Simulation summary

With HSE06//r2SCAN+rVV10, we obtain for the removal of one surface atom as SiI2(g) on initially bare Si(111), with adatoms and rest atoms (2×2), after adsorbing 10.4 I per nm² (1.53 nm² cell) (remark: not checked against measurements; a rebuilt layer, which a real surface needn't reach; an upper bound) an energy required for removal at the least strongly held site found, any ligands being taken from the surface of 1.75 eV.